DFT results

Calculations on monoclinic Sc₃TeSe(010) surface (P2₁/m) (7.8 Å film) with LDA yield a density of states within about 0.2 eV of the Fermi level of 1.181 states/eV per atom.

With HSE06, we obtain for a (101) film of Pd4Ag3 (about 8 Å thick ({771} on the underlying cubic axes), with Mg for the outermost Ag) a density of states within about 0.2 eV of the Fermi level of 0.408 states/eV per atom.